First-principles data

At the PBE+D3(BJ) level, a sheet of BiSbS3 [Cm] (2 layers) (remark: doubtful) shows an ionization potential (IP) of 5.72 eV.
At the GGA-PBEsol level, the (100) surface of BaSi [Cmcm] (9.9 Å film) shows a DOS within ~0.2 eV of EF of 0.731 states/eV per atom.